First-principles data

crystal; symmetry; system; method; remark; result
NiAgCu₅; R3m; biaxially strained by +2% in the (0001) plane, cell otherwise fixed; EAM (force field); -; "strain energy E_s 7.431 meV atom⁻¹; mean biaxial stress (tension positive) 4.436 GPa"
GaSb₃S₃Te₃; Pm; -1.5% [010] uniaxial strain, lateral dimensions fixed; rev-vdW-DF2; -; "strain energy E_s 1.771 meV atom⁻¹; uniaxial stress (tension positive) -1.209 GPa"
Cu₂HgSiSeTe₃; Cm; (100) plane strained biaxially by +2%; MACE-MPA-0 (machine-learned potential); -; "strain energy E_s 6.109 meV atom⁻¹; mean biaxial stress (tension positive) 1.721 GPa"
Sn₂Ge₂Si₃; R3m; (0001) plane strained biaxially by +0.8%; r²SCAN; -; "strain energy E_s 1.461 meV atom⁻¹; mean biaxial stress (tension positive) 1.250 GPa"
P₃Cl₁₄Br; I4/m; under uniaxial strain of -2% in the [110] direction; PBEsol; -; "strain energy E_s 0.230 meV atom⁻¹; uniaxial stress (tension positive) -0.102 GPa"
Cu₄Hg₂SnGeSe₈; Amm2; +1.5% [010]/[100] shear strain; r²SCAN; -; "strain energy E_s 0.185 meV atom⁻¹; tangential stress 0.190 GPa"
Cu₃Sn; P6₃/mmc; +1.5% [0001]/[112̄0] shear strain; PBEsol; -; "strain energy E_s 0.688 meV atom⁻¹; tangential stress 1.025 GPa"
ScIn₃S₆; R3̄; (101̄0) plane strained biaxially by +0.5%; PET-OMat-S (machine-learned potential); -; "strain energy E_s 0.365 meV atom⁻¹; mean biaxial stress (tension positive) 0.521 GPa"
SrRuFeO₆; P3̄1c; (0001) plane strained biaxially by -4.5%; CHGNet 0.3.0 (machine-learned potential); -; "strain energy E_s 21.12 meV atom⁻¹; mean biaxial stress (tension positive) -5.827 GPa"
tetragonal AgInS₂; -; biaxially strained by +2.25% in the (001) plane, cell otherwise fixed; PET-OMAD-S (machine-learned potential); -; "strain energy E_s 9.089 meV atom⁻¹; mean biaxial stress (tension positive) 2.558 GPa"
Zn₂In₂GaGe; P1; biaxially strained by +1.6% in the (001) plane, cell otherwise fixed; PET-MAD-S 1.6 (machine-learned potential); doubtful; "strain energy E_s 3.615 meV atom⁻¹; mean biaxial stress (tension positive) 1.723 GPa"
ordered Hf₀.₅Ti₀.₅O₂; P4̄2₁m; (001) plane strained biaxially by -0.8%; PBEsol; -; "strain energy E_s 1.897 meV atom⁻¹; mean biaxial stress (tension positive) -3.049 GPa"
Hf₆AlGaN₂; Amm2; under uniaxial strain of +0.8% in the [001] direction; PET-OMat-S (machine-learned potential); -; "strain energy E_s 0.546 meV atom⁻¹; uniaxial stress (tension positive) 1.255 GPa"
KNaPuCl₆; Cm; (001) plane strained biaxially by +3%; MACE-MPA-0 (machine-learned potential); -; "strain energy E_s 1.950 meV atom⁻¹; mean biaxial stress (tension positive) 0.305 GPa"
Ti₃HfCN₃; P4/mmm; under uniaxial strain of +3% in the [110] direction; PET-OMat-S (machine-learned potential); -; "strain energy E_s 10.88 meV atom⁻¹; uniaxial stress (tension positive) 11.24 GPa"
GaB₃N₂P₂; -; 2D form, in-plane uniaxial ε = +2%, ⊥ shortest lattice translation, other dimensions kept constant; r²SCAN; -; "strain energy E_s 4.877 meV atom⁻¹; in-plane uniaxial stress (+ tensile, − compressive) 3.922 N/m"